Nb2W6Mo3 (C2/m) by PET-MAD-S 1.6 (machine-learned potential) → average volume per atom 16 Å³ per atom
ScRu2Bi (Fm-3m), (110) surface, 6.8 Å film by mBEEF → theoretical bandgap 0.0 eV
Ni5Si2 (Cccm), neutral nickel vacancy (13-fold site), 28-atom simulation cell by DFT-LDA → mean density of states in a window of roughly ±0.4 eV centred on EF 0.579 states/eV per atom
VPt6Pd (P4/mmm) by r2SCAN meta-GGA → mean density of states in a window of roughly ±0.4 eV centred on EF 1.027 states/eV per atom